First-principles data

Formula & Case & Theory & Remark & Piezoelectric tensor component e33 [C/m2] & Piezoelectric tensor component e31 [C/m2] & Piezoelectric tensor component e15 [C/m2] & Effective piezoelectric stress coefficient e31,f of a clamped film [C/m2] \\
\hline
B/Y co-substituted wurtzite AlN with cation-site fractions of 8.33% B and 8.33% Y & zero pressure, one Al40B4Y4N48 SQS, single-domain state & LDA & not checked against measurements & 1.81 & -0.60 & -0.43 & -1.30 \\